When a Zn atom (neighbours O at 1.89, 1.97 and 2.02 Å; H at 1.65 Å; nearest metal Ga at 3.16 Å; 1.65 Å from the defect) at interstitial H (charge -1; as H on metal; nearest metals Zn at 1.7 Å, In at 1.9 Å, Ga at 3.1 Å, Ga at 3.4 Å and Zn at 3.4 Å) in InGaZnO$_{4}$ (amorphous, low density, 5.53 g/cm³) is calculated with r2SCAN (remark: not checked against measurements; a learned potential made the glass; usually not the lowest form at this charge; without the cell's charged background, about 0.2 eV higher per unit of positive charge; with the core hole its sign may differ), the initial-state contribution to the Zn 1s binding energy shift from the average over Zn atoms in the defect-free film is 0.10 eV and the initial-state Zn 1s core-level shift (CLS) from the same atom's binding energy in the pristine structure is -0.02 eV.